formula & symmetry & functional & result \\
\hline
chalcopyrite CaGeN$_2$ (110) deposited on tetragonal calcium molybdate (001) & - & r²SCAN+rVV10 & work of separation W$_{sep}$ 1.64 J/m²; shortest film–substrate distance 1.85 Å; interfacial dipole -1.62 eV \\
Ga$_5$La$_5$SrSiO$_{18}$ & P3, no. 143 & DFT-HSE06 & calculated band gap with SOC 5.34 eV \\